{"formula": "TaN (tantalum nitride)", "sg": "P-6m2", "case": "F in an interstitial position, p(F2) = 1 bar, compound formation neglected", "xc": "RPBE on rescaled r²SCAN geometries", "remark": "not checked against measurements", "log10 of the solubility in F atoms per host atom (100 °C)": -26.7, "log10 of the solubility in F atoms per host atom (400 °C)": -17.1, "log10 of the solubility in F atoms per host atom (800 °C)": -12.7}
{"formula": "RuAl (ruthenium aluminide)", "sg": "Pm-3m", "case": "F in an interstitial position, in equilibrium with HF and H2 at 1 bar each, compound phases excluded", "xc": "r2SCAN", "remark": "not checked against measurements", "log10 of the solubility in F atoms per host atom (100 °C)": -53.2, "log10 of the solubility in F atoms per host atom (400 °C)": -31.2, "log10 of the solubility in F atoms per host atom (800 °C)": -20.9}
{"formula": "IrO2 (iridium oxide)", "sg": "P4_2/mnm", "case": "F in an interstitial position, p(F2) = 1 bar, compound formation neglected", "xc": "PBEsol on rescaled r²SCAN geometries", "remark": "not checked against measurements", "log10 of the solubility in F atoms per host atom (100 °C)": -29.7, "log10 of the solubility in F atoms per host atom (400 °C)": -18.4, "log10 of the solubility in F atoms per host atom (800 °C)": -13.2}
{"formula": "Ti2N", "sg": "P42/mnm", "case": "interstitial F, under 1 bar each of HF and H2, if no compound forms", "xc": "r²SCAN+rVV10 on rescaled r²SCAN geometries", "remark": "not checked against measurements; beyond the dilute limit, so only a formal value", "log10 of the solubility in F atoms per host atom (100 °C)": -1.6}
{"formula": "W (tungsten)", "sg": "Im-3m", "case": "F in an interstitial position, p(F2) = 1 bar, compound formation neglected", "xc": "r2SCAN", "remark": "not checked against measurements", "log10 of the solubility in F atoms per host atom (100 °C)": -43.4, "log10 of the solubility in F atoms per host atom (400 °C)": -25.8, "log10 of the solubility in F atoms per host atom (800 °C)": -17.7}
{"formula": "Al (aluminum)", "sg": "Fm-3m", "case": "F in an interstitial position, p(F2) = 1 bar, compound formation neglected", "xc": "r2SCAN", "remark": "not checked against measurements; beyond the dilute limit, so only a formal value", "log10 of the solubility in F atoms per host atom (100 °C)": 25.3, "log10 of the solubility in F atoms per host atom (400 °C)": 12.4, "log10 of the solubility in F atoms per host atom (800 °C)": 6.6}
{"formula": "TiAlN2", "sg": "I4_1/amd", "case": "F in an interstitial position, kick-out configuration with F on the N site, in equilibrium with 1 bar F2, provided no compound precipitates", "xc": "PBEsol on rescaled r²SCAN geometries", "remark": "not checked against measurements", "log10 of the solubility in F atoms per host atom (100 °C)": -30.3, "log10 of the solubility in F atoms per host atom (400 °C)": -18.8, "log10 of the solubility in F atoms per host atom (800 °C)": -13.3}
{"formula": "Ag (silver)", "sg": "Fm-3m", "case": "F in an interstitial position, p(F2) = 1 bar, compound formation neglected", "xc": "PBEsol on rescaled r²SCAN geometries", "remark": "not checked against measurements; beyond the dilute limit, so only a formal value", "log10 of the solubility in F atoms per host atom (100 °C)": 4.0, "log10 of the solubility in F atoms per host atom (400 °C)": 0.4, "log10 of the solubility in F atoms per host atom (800 °C)": -1.2}
{"formula": "CoSi (cobalt monosilicide)", "sg": "P2_13", "case": "F in an interstitial position, p(F2) = 1 bar, compound formation neglected", "xc": "r²SCAN+rVV10 on rescaled r²SCAN geometries", "remark": "not checked against measurements", "log10 of the solubility in F atoms per host atom (100 °C)": -43.0, "log10 of the solubility in F atoms per host atom (400 °C)": -25.7, "log10 of the solubility in F atoms per host atom (800 °C)": -17.7}
{"formula": "WN", "sg": "Pm-3m", "case": "interstitial F, F takes a site of N and pushes that atom out, under 1 bar each of HF and H2, if no compound forms", "xc": "PBEsol on rescaled r²SCAN geometries", "remark": "not checked against measurements; the lowest interstitial has a host atom off its site, which may take a high barrier to reach; in the undisturbed crystal it would dissolve less, bind to vacancies much more strongly and perhaps move faster", "log10 of the solubility in F atoms per host atom (100 °C)": -31.8, "log10 of the solubility in F atoms per host atom (400 °C)": -19.5, "log10 of the solubility in F atoms per host atom (800 °C)": -13.8}
{"formula": "TiSi2 (titanium disilicide)", "sg": "Cmcm", "case": "F in an interstitial position, in equilibrium with HF and H2 at 1 bar each, compound phases excluded", "xc": "r2SCAN", "remark": "not checked against measurements", "log10 of the solubility in F atoms per host atom (100 °C)": -47.0, "log10 of the solubility in F atoms per host atom (400 °C)": -28.1, "log10 of the solubility in F atoms per host atom (800 °C)": -19.2}